K1 Li1 O2 Zn1 (space group I-4m2, #119) was studied in HSE06, where its V/N equals 13.4 A^3/atom.
Within r²SCAN+rVV10, Br1 Gd1 O1 (space group P4/nmm, #129) is found to have a heat of formation of -3.22 eV/atom.
F6 Na1 Rb1 Si1 (space group P42/mmc, #131) was studied in HSE06, where its computed minimum vertical gap between the valence and conduction bands equals 9.57 eV.
Ba2GeSe4 (space group P21/m) was studied in r²SCAN+rVV10, where its crystallographic density Dx equals 5.13 g/cm3, its ΔE vs. competing phases equals -47 meV atom⁻¹ and its cohesive energy of the solid equals 4.36 eV/atom.